DFT results

Task: estimate the PBE result for ZrNb3C4 (space group No. 166).
Answer: energy of formation -0.71 eV/atom